First-principles data

Task: estimate the r2SCAN+U result for Cu3TiO4 (C2/m).
Answer: ΔE_f -1.64 eV atom⁻¹

Q: What does r2SCAN give for Ag4Zn (I4/m)?
A: The V/N is 16.6 Å³/atom.

Q: What does r2SCAN+rVV10 give for the (11-20) surface of cinnabar-type HgSe (P3221)?
A: The surface energy per unit area is 0.37 J m-2.

Task: estimate the r2SCAN result for AuO (P42/mmc).
Answer: volumetric mass density 11.71 g/cm³, energy above the convex hull of competing phases 173 meV/atom, cohesive energy per atom 3.08 eV atom⁻¹ and Fermi-level density of states 0.34 per eV per atom